First-principles data

1. rhombohedral Hf-Ru-Zn compound Hf$_{3}$Ru$_{4}$Zn (R$\bar{3}$m), +3% isotropic strain within the (0001) plane: SevenNet-0 (machine-learned potential) E$_{strained}$ − E$_{unstrained}$ 16.87 meV atom⁻¹, average in-plane stress (tensile positive) 5.870 GPa
2. rhombohedral Ba-Ca-Au-Cu compound BaCa$_{3}$Au$_{6}$Cu$_{2}$ (R3m): mBEEF N(E) within ~0.4 eV of E$_{F}$ 0.484 states/eV per atom
3. rhombohedral MgInAsSe (R3m): LAK computed energy band gap 1.41 eV
4. Sn3Si2GeN8 (Cm), at 10 GPa: r2SCAN meta-GGA (remark: without LO-TO splitting) top zone-centre optical mode 940 1/cm